Computed values

We ran HSE06+D3 on a nanosheet of ordered Sn₀.₅Ge₀.₅S₀.₇₅Se₁.₂₅ (Pm, no. 6) (thickness of 3 layers) (remark: doubtful) and found that its electron affinity is 5.57 eV.

When a (100)-oriented ordered GaP₀.₆As₀.₄ surface (Imm2, no. 44) (d_slab = 3.9 Å) is calculated with HISS, the electron affinity is 3.48 eV.

We ran DFT-LDA on a (010)-oriented Ag1 Bi2 Cl1 Se3 surface (P2₁/m, no. 11) (d_slab = 8.2 Å) and found that its electron affinity is 4.57 eV.

When a (100)-oriented Cl2 Cs1 surface (I4/mmm, no. 139) (d_slab = 9.4 Å) is calculated with HSE12s, the electron affinity is 3.01 eV.